First-principles data

Crystal  Space group  System  Functional  Remark  Surface energy σ [J/m2]  expt.
Mg2Cu  Fddd  (010) surface, 6.7 Å film  PET-MAD-S 1.6 (machine-learned potential)  -  1.1  -
fcc tin  -  (311)-oriented surface, 8.6 Å thick film  CHGNet 0.3.0 (machine-learned potential)  doubtful: the cells may differ in a second way, such as a distortion that only some of them made, so their differences needn't come from the stated change  0.2  Sn (I41/amd): mean surface energy 0.673 J/m² (at melting point, in vacuum, zero creep)
CoNiSi2  P21  (001) surface, 4.4 Å film  SevenNet-0 (machine-learned potential)  -  1.0  -
HfTi2C3  P-3m1  (10-10) surface, 10.9 Å film  MACE-MPA-0 (machine-learned potential)  -  3.7  -
hcp cadmium  -  (10-10)-oriented surface, 5.1 Å thick film  RPBE+D3  doubtful: it includes the strain energy of another functional's geometry  0.5  Cd (phase not stated): mean surface energy 0.67 J/m² (573 K)
orthorhombic lanthanum scandate  -  (100)-oriented surface, 8.6 Å thick film  r2SCAN+D3(BJ)  -  1.5  -
ilmenite-type zinc metatitanate  R-3, #148  (0001)-oriented surface, 4.6 Å thick film  WC  doubtful: it includes the strain energy of another functional's geometry  0.9  -
Ca3Ag3P2As  P-62m, #189  (10-10)-oriented surface, 18.1 Å thick film  PBEsol+D3(BJ)  doubtful: it includes the strain energy of another functional's geometry  1.6  -
TiMo  P21/m, #11  (001)-oriented surface, 15.2 Å thick film  EAM (force field)  -  1.7  -
L10 PdPt  -  (101)-oriented surface, 9.0 Å thick film  DFT-PBEsol  -  1.8  -
Mg2Zn  P-62m  (10-10) surface, 18.5 Å film  WC  doubtful: it includes the strain energy of another functional's geometry  0.9  -
AlCu  C2/m  (100) surface, 4.3 Å film  DFT-PBE  -  0.9  -
Mg3Lu  Pm-3m, #221  (111)-oriented surface, 7.8 Å thick film  DFT (LDA)  -  1.0  -
ordered W0.5Mo0.5N  P3m1, #156  (11-20)-oriented surface, 4.4 Å thick film  r2SCAN+rVV10  -  1.7  -
LiNb2O5  Pmmn, #59  (010)-oriented surface, 12.1 Å thick film  MACE-MPA-0 (machine-learned potential)  -  0.6  -
Al2AsSb  R3m  (11-20) surface, 10.5 Å film  optB88-vdW  doubtful: it includes the strain energy of another functional's geometry  0.7  -
zinc-blende aluminum nitride  -  (110)-oriented surface, 12.4 Å thick film  MACE-MPA-0 (machine-learned potential)  -  2.2  -
Cs5RbCl6  P-3m1  (10-10) surface, 4.2 Å film  DFT-PBEsol  -  0.2  -
wurtzite aluminum arsenide  P63mc, #186  (11-20)-oriented surface, 6.0 Å thick film  RPBE  doubtful: it includes the strain energy of another functional's geometry  0.6  -
hcp lithium  -  (0001)-oriented surface, 5.0 Å thick film  DFT-r2SCAN  -  0.5  -
Ta2O5  Cmmm  (010) surface, 6.5 Å film  DFT-PBE  doubtful: it includes the strain energy of another functional's geometry  0.5  -
ZrTaC2  R-3m, #166  (11-20)-oriented surface, 6.4 Å thick film  DFT-PBE  doubtful: it includes the strain energy of another functional's geometry  3.3  -
In2AlP3  Imm2, #44  (010)-oriented surface, 18.2 Å thick film  r2SCAN+D3(BJ)  doubtful: it includes the strain energy of another functional's geometry  0.9  -
zinc-blende boron phosphide  F-43m, #216  (110)-oriented surface, 16.1 Å thick film  DFT-PBEsol  doubtful: it includes the strain energy of another functional's geometry  2.2  -